ZrTi3C4 in I4/mmm by DFT (r2SCAN) -> D(E) averaged from about 0.2 eV below to about 0.2 eV above E$_F$ 0.129 states/eV per atom
Sc$_2$O in P$\bar{3}$m1 by AM05 -> D(E) averaged from about 0.2 eV below to about 0.2 eV above E$_F$ 0.878 states/eV per atom, mean magnitude of the group velocity on the Fermi surface 2.467 10⁵ m/s
Pd$_2$Au$_3$In$_3$ in P$\bar{6}$2m by DFT-LDA -> D(E) averaged from about 0.2 eV below to about 0.2 eV above E$_F$ 0.251 states/eV per atom
HfPtPdCu in I$\bar{4}$m2, (001) biaxial strain, ε$_∥$ = +2.4%, ε$_⊥$ = 0 by AM05 -> D(E) averaged from about 0.2 eV below to about 0.2 eV above E$_F$ 0.380 states/eV per atom, mean magnitude of the group velocity on the Fermi surface 5.406 10⁵ m/s, energy relative to the unstrained structure 21.81 meV/atom, average in-plane stress (tensile positive) 9.310 GPa
Co$_2$HfSi$_2$ in I4/mmm, +1.5% (100) biaxial strain by r2SCAN+rVV10 -> D(E) averaged from about 0.2 eV below to about 0.2 eV above E$_F$ 0.417 states/eV per atom, energy relative to the unstrained structure 6.809 meV/atom, average in-plane stress (tensile positive) 5.505 GPa
CuAl3 in Pm-3n by LAK -> D(E) averaged from about 0.2 eV below to about 0.2 eV above E$_F$ 0.373 states/eV per atom
Au$_2$Cu$_3$In in P$\bar{6}$m2 by vdW-DF-cx -> D(E) averaged from about 0.2 eV below to about 0.2 eV above E$_F$ 0.281 states/eV per atom
CoW in Pm-3m, on the lattice of CoFe by DFT-LDA -> D(E) averaged from about 0.2 eV below to about 0.2 eV above E$_F$ 1.313 states/eV per atom, largest local spin magnetic moment μ$_{spin}$ 0.000 μB
ordered PbGe$_{0.5}$Sn$_{0.5}$ in Pmm2, pressure: 1.5 GPa by hybrid DFT (HSE06) -> D(E) averaged from about 0.2 eV below to about 0.2 eV above E$_F$ 0.174 states/eV per atom
TiTaNi$_2$Al$_4$ in Pmm2, -3% [001] uniaxial strain by DFT-LDA -> D(E) averaged from about 0.2 eV below to about 0.2 eV above E$_F$ 0.829 states/eV per atom
Fe$_2$PtPd in P4/mmm, +0.8% (001) biaxial strain by HISS (remark: doubtful: it relaxed to a cell whose proportions differ from the given one's by over 8%) -> D(E) averaged from about 0.2 eV below to about 0.2 eV above E$_F$ 0.270 states/eV per atom, spin polarization around the Fermi energy -43.70 %, largest local spin magnetic moment μ$_{spin}$ 3.594 μB, energy relative to the unstrained structure 0.786 meV/atom, average in-plane stress (tensile positive) 1.336 GPa
BaCu2As2 in P4/nmm, +3.6% shear strain between [001] and [100] by r2SCAN+SOC -> D(E) averaged from about 0.2 eV below to about 0.2 eV above E$_F$ 0.389 states/eV per atom, energy relative to the unstrained structure 4.873 meV/atom, τ$_{shear}$ 2.152 GPa
Ag$_3$B in P6$_3$22, using the Pd$_3$B cell parameters by LDA (VWN) -> D(E) averaged from about 0.2 eV below to about 0.2 eV above E$_F$ 0.193 states/eV per atom
Si$_5$C in I$\bar{4}$m2, (001) biaxial strain, ε$_∥$ = +2.25%, ε$_⊥$ = 0 by r2SCAN+D3(BJ) -> D(E) averaged from about 0.2 eV below to about 0.2 eV above E$_F$ 0.024 states/eV per atom
Hf2CS in R-3m, on the lattice of Hf2CSe by DFT (r2SCAN) -> D(E) averaged from about 0.2 eV below to about 0.2 eV above E$_F$ 0.308 states/eV per atom, mean magnitude of the group velocity on the Fermi surface 3.924 10⁵ m/s, orientationally averaged unscreened plasma frequency 3.014 eV, ab-plane unscreened plasma frequency 3.623 eV, in-plane ρλ product 16.12 10⁻¹⁶ Ω m²
RuAl3 in Cmcm by DFT-LDA -> D(E) averaged from about 0.2 eV below to about 0.2 eV above E$_F$ 0.378 states/eV per atom